{"compound": "CuPt", "space_group": "P4/mmm", "method": "EAM (force field)", "remark": "doubtful: the cell and its end members may not have kept one structure", "enthalpy of mixing ΔH_mix with respect to pure Fm-3m copper and Fm-3m platinum [meV/atom]": -207.9}